the (010) SrSnS₂ surface in P2₁/c, no. 14 (5.8 Å thick film) was studied in r²SCAN, where its mean nearest-neighbor separation equals 2.662 Å, its separation of the film's two opposite outermost atomic planes equals 2.938 Å and its shortest interatomic contact equals 2.568 Å.
Within GGA-PBE, In₂CS in R3m, no. 160 is found to have an average volume per atom of 21 Å^3/atom.
The (11-20) surface of Si9C in R3m (5.5 Å film) was studied in GGA-PBEsol, where its mean nearest-neighbor separation equals 2.207 Å, its separation of the film's two opposite outermost atomic planes equals 4.581 Å and its shortest interatomic contact equals 1.608 Å.
Within GGA-PBE, a slab cut parallel to the (111) plane of AuGa₂ (roughly 14 angstroms thick) (remark: doubtful) is found to have a near-Fermi-level density of states (DOS, window half-width ≈ 0.2 eV) of 0.348 states/eV per atom.